Compound; Space group; System; Method; Mean atomic volume [Å³/atom]
In2AlAsSb2; F222; +1.5% biaxial strain in the (001) plane; PBEsol; 24.5
tetragonal AgNb2O7Sc; I-4m2, tetragonal; at 2.5 GPa; PBE; 14.1